* Al3Ga2P2As3 [Cm]: SevenNet-0 (machine-learned potential) volume 22.4 Å³/atom
* ordered Na0.5Li0.5RuSe3 [C2]: vdW-DF2 calculated band gap 0.00 eV